{"compound": "YAu2Zn9", "space_group": "I4_1/amd, No. 141", "method": "r²SCAN", "number of electrons in occupied 4d states per Y atom": 2.8, "occupied Y 4d band center relative to the Fermi level [eV]": -2.14, "number of electrons in occupied 5d states per Au atom": 9.8, "occupied Au 5d band center relative to the Fermi level [eV]": -5.40, "number of electrons in occupied 3d states per Zn atom": 10, "occupied Zn 3d band center relative to the Fermi level [eV]": -7.67}
{"compound": "ScTiAg", "space_group": "Cmcm, No. 63", "method": "r²SCAN", "plasma frequency ω_p [eV]": 2.98, "rms Fermi velocity ⟨v_F²⟩^(1/2) [×10⁵ m/s]": 2.85, "figure of merit ρ_0λ [×10⁻¹⁶ Ω m²]": 17.7, "min. plasma freq. [eV]": 2.06, "largest principal plasma frequency [eV]": 3.55, "best-axis ρλ [×10⁻¹⁶ Ω m²]": 13.8}